* ReO3-type calcium zirconium hexafluoride: RPA@r2SCAN formation energy -3.99 eV/atom
* trigonal MgScTi (P3m1, no. 156): PET-MAD-S 1.6 (machine-learned potential) formation energy 0.12 eV/atom
* hexagonal Ga₂Sb (P6₃/mmc, no. 194): rSCAN formation energy 0.16 eV/atom
* monoclinic InGaTlSb₃ (Cc, no. 9): LDA (remark: doubtful: it includes the strain energy of another functional's geometry) formation energy -0.01 eV/atom
* orthorhombic Ba₃SnS₄ (Pmm2, no. 25): r2SCAN+SOC formation energy -1.93 eV/atom
* monoclinic PdPt₃Se₄ (C2/m, no. 12): optB88-vdW (remark: doubtful: it includes the strain energy of another functional's geometry) formation energy -0.09 eV/atom
* orthorhombic Zr₂ZnIn (Cmmm, no. 65): revTPSS formation energy -0.31 eV/atom
* tetragonal KNaZrCl₆ (I4̄, no. 82): r2SCAN+D3(BJ)-ATM formation energy -2.21 eV/atom